DFT results

* Mg-Ni-Rh compound MgNiRh2 (P4/mmm): r2SCAN meta-GGA magnetic moment 0.00 μB per atom
* Sr-In-Sn compound Sr2In3Sn2 (C2/m): r2SCAN meta-GGA resistivity times mean free path along worst axis 72.1 ×10⁻¹⁶ Ω m²